r2SCAN+U gives Ti4Mn3LaO12 (No. 204) (remark: the magnetic order is undecided) a maximum on-site magnetic moment of 4.17 Bohr magnetons, a saturation magnetic polarisation Js of 0.85 T, an abs(P(EF)) of 99 % and an energy advantage of parallel spin alignment over the best alternative arrangement of 0.0 meV per magnetic atom.
GGA-PBEsol gives Ti3CuAu2 (Pmma) (remark: the magnetic order is undecided) a maximum on-site magnetic moment of 0.55 Bohr magnetons, a saturation magnetic polarisation Js of 0.00 T, an abs(P(EF)) of 0.00 % and an energy advantage of parallel spin alignment over the best alternative arrangement of -3 meV per magnetic atom.
r2SCAN meta-GGA gives GaGeIr2O8 (No. 71) a maximum on-site magnetic moment of 0.47 Bohr magnetons, a saturation magnetic polarisation Js of 0.00 T, an abs(P(EF)) of 0.00 % and an energy advantage of parallel spin alignment over the best alternative arrangement of -53 meV per magnetic atom.
r2SCAN meta-GGA gives La2FeIr3 (R-3m) a maximum on-site magnetic moment of 3.02 Bohr magnetons, a saturation magnetic polarisation Js of 0.00 T, an abs(P(EF)) of 0.00 % and an energy advantage of parallel spin alignment over the best alternative arrangement of -11 meV per magnetic atom.